{"formula": "Li2PdSi", "sg": "No. 216", "case": "spin-orbit: if heavy", "xc": "r2SCAN", "minimum over directions of the phonon-limited resistivity ρ at room temperature (r2SCAN, with SOC correction if any) [uOhm cm]": 9.24, "r2SCAN electrical resistivity anisotropy ratio (max/min, including any SOC correction)": 1.00, "phonon-limited resistivity at 77 K from the Ziman formula (r2SCAN, including any spin-orbit correction) [uOhm cm]": 1.27, "(1/ρ)(dρ/dT) of the phonon-limited resistivity at room temperature in r2SCAN with any SOC correction [% per K]": 0.384, "Drude relaxation time at room temperature (r2SCAN, with any spin-orbit correction) [fs]": 9.1, "unscreened free-carrier plasma energy (r2SCAN meta-GGA, any SOC correction included) [eV]": 7.63}
{"formula": "Ni3As2Se", "sg": "No. 194", "case": "spin-orbit: if heavy", "xc": "r2SCAN", "minimum over directions of the phonon-limited resistivity ρ at room temperature (r2SCAN, with SOC correction if any) [uOhm cm]": 20.04, "r2SCAN electrical resistivity anisotropy ratio (max/min, including any SOC correction)": 1.08, "phonon-limited resistivity at 77 K from the Ziman formula (r2SCAN, including any spin-orbit correction) [uOhm cm]": 3.59, "(1/ρ)(dρ/dT) of the phonon-limited resistivity at room temperature in r2SCAN with any SOC correction [% per K]": 0.357, "Drude relaxation time at room temperature (r2SCAN, with any spin-orbit correction) [fs]": 7.2, "unscreened free-carrier plasma energy (r2SCAN meta-GGA, any SOC correction included) [eV]": 5.67}
{"formula": "ordered ScGe0.5Si0.5", "sg": "No. 38", "case": "spin-orbit: if heavy", "xc": "r2SCAN", "minimum over directions of the phonon-limited resistivity ρ at room temperature (r2SCAN, with SOC correction if any) [uOhm cm]": 9.43, "r2SCAN electrical resistivity anisotropy ratio (max/min, including any SOC correction)": 6.20, "Ziman resistivity ρe-ph at T = 77 K [uOhm cm]": 1.90, "(1/ρ)(dρ/dT) of the phonon-limited resistivity at room temperature in r2SCAN with any SOC correction [% per K]": 0.394, "Drude relaxation time at room temperature (r2SCAN, with any spin-orbit correction) [fs]": 16.4, "unscreened free-carrier plasma energy (r2SCAN meta-GGA, any SOC correction included) [eV]": 3.94}
{"formula": "Y4NiRh2Pd", "sg": "No. 166", "case": "spin-orbit: if heavy", "xc": "r2SCAN", "minimum over directions of the phonon-limited resistivity ρ at room temperature (r2SCAN, with SOC correction if any) [uOhm cm]": 8.79, "r2SCAN electrical resistivity anisotropy ratio (max/min, including any SOC correction)": 1.03, "phonon-limited resistivity at 77 K from the Ziman formula (r2SCAN, including any spin-orbit correction) [uOhm cm]": 1.76, "(1/ρ)(dρ/dT) of the phonon-limited resistivity at room temperature in r2SCAN with any SOC correction [% per K]": 0.347, "Drude relaxation time at room temperature (r2SCAN, with any spin-orbit correction) [fs]": 18.5, "unscreened free-carrier plasma energy (r2SCAN meta-GGA, any SOC correction included) [eV]": 5.46}